Computed values

| formula | system | theory | remark | solute binding energy relative to a substitutional site in bulk RhAl, negative if bound [eV] |
|---|---|---|---|---|
| P substituting for Al at the Σ3 (112)[1-10] symmetric tilt grain boundary in CsCl-type RhAl | substituting on the most compressed Al site, one solute atom per 0.87 nm² | r²SCAN | not checked against measurements | -0.55 |